formula, symmetry, system, theory, remark, substitution energy E_sub [eV]
Y4AlS3, Cmmm, "Cd_Al center, substitution level 1/4", DFT-LDA, doubtful: it includes the strain energy of another functional's geometry, 0.17
Ba3NiO4, R-3c, "La_Ba center, substitution level 1/12", r2SCAN+rVV10, -, -1.66
In2AlPSb2, I-4m2, "Pb_Al center, substitution level 1/5", DFT-LDA, doubtful, 1.03
Mg3TaIr4, P4/mmm, "Pt substituting for Ir, 1 in 16", OFR2, doubtful: it includes the strain energy of another functional's geometry, -0.54
In2Ga2P3As, Pm, "Pb substituting for In (site 1 of 4), 1 in 8", r2SCAN+rVV10, doubtful: it includes the strain energy of another functional's geometry, 1.74
ordered In0.25Ga0.25Al0.5N, Amm2, "O_N center (next to 2 Al and 2 Ga), substitution level 1/32", DFT (PBEsol), -, -1.21
Y5Ge3, P63/mcm, "Sc_Y center (8-fold site), substitution level 1/20", DFT-LDA, doubtful: it includes the strain energy of another functional's geometry, 0.01
Mn3Si4, I4/mmm, "Ge_Si center (next to 8 Mn and 6 Si), substitution level 1/20", PET-OMat-S (machine-learned potential), -, 0.97
post-perovskite MgGeO3, Cmcm, "Pb_Mg center, substitution level 1/6", SCAN+rVV10, doubtful: it includes the strain energy of another functional's geometry, 6.08
PbSnO3, R-3, "Bi substituting for Sn, 1 in 8", r2SCAN meta-GGA, -, 3.26
La2Au4AgGa3, C222, "Sn_Ga center (4-fold site), substitution level 1/9", r2SCAN+SOC, doubtful: it includes the strain energy of another functional's geometry, -0.19
YSc3In2N6, P3m1, "P_N center (site 1 of 6), substitution level 1/24", r2SCAN meta-GGA, -, 2.66
ZnReF6, R-3, "Al_Zn center, substitution level 1/4", HSE06 hybrid DFT, doubtful: it includes the strain energy of another functional's geometry, -1.64
Al6C3N2, R-3m, "Be_Al center (next to 1 N), substitution level 1/24", HSE06 hybrid DFT, doubtful: it includes the strain energy of another functional's geometry, 0.27
monoclinic wolframite ScNbO4, -, "Gd_Sc center, substitution level 1/4", DFT (PBEsol), -, 0.17
Fe6CoGe, R-3m, "Al_Fe center (next to 3 Co, 10 Fe and 1 Ge), substitution level 1/24", r2SCAN meta-GGA, -, -0.57
Be17Zr2, R-3m, "Na_Zr center, substitution level 1/4", vdW-DF3-opt1, doubtful: it includes the strain energy of another functional's geometry, 3.80
sodalite-type Ca4Al6O13, -, "C_Al center, substitution level 1/12", WC, doubtful: it includes the strain energy of another functional's geometry, 6.79
Ca5ZnO6, C2/m, "Hg_Zn center, substitution level 1/4", PET-OMat-S (machine-learned potential), -, 1.74
HgZn2S2Te, P3m1, "P_Te center (next to 4 Zn), substitution level 1/8", DFT (PBEsol), -, 0.37
6R-TaSe2, -, "Na_Ta center (site 1 of 2), substitution level 1/8", r2SCAN+SOC, doubtful: it includes the strain energy of another functional's geometry, 1.73
high-pressure clinoenstatite (MgSiO3), -, "As_Si center, substitution level 1/8", r2SCAN meta-GGA, -, 6.64
A15 Mo3Al, Pm-3n, "Cr substituting for Al, 1 in 8", r2SCAN+rVV10, -, 1.99
AgCu2TiS4, I-42m, "P_S center, substitution level 1/16", r2SCAN-L, doubtful: it includes the strain energy of another functional's geometry, 1.50
Sc3Ni8In, R3m, "Mg substituting for In, 1 in 4", SevenNet-l3i5 (machine-learned potential), -, -0.08
Ni3Ga7, Im-3m, "Pt_Ni center, substitution level 1/12", DFT-LDA, doubtful: it includes the strain energy of another functional's geometry, -0.43
Sr2ZnTeO6, C2/m, "Sb_Zn center, substitution level 1/4", r2SCAN meta-GGA, doubtful, 3.54
ordered Hf0.25Zr0.75Bi, Pmmn, "Na_Hf center, substitution level 1/4", optB88-vdW, doubtful: it includes the strain energy of another functional's geometry, 0.55
infinite-layer SrCuO2, P4/mmm, "Cd substituting for Sr, 1 in 8", DFT (PBEsol), -, 4.34
B3P2Sb, Imm2, "Ge_B center (next to 3 P and 1 Sb), substitution level 1/27", DFT (PBEsol), -, 2.04
Ca2Au3Bi, P6/mmm, "Na_Ca center (next to 12 Au and 2 Ca), substitution level 1/12", PET-OMat-S (machine-learned potential), -, 1.71
Mg3Ag2Ga9, C2/m, "Cu_Ag center, substitution level 1/4", HSE06 hybrid DFT, -, -0.22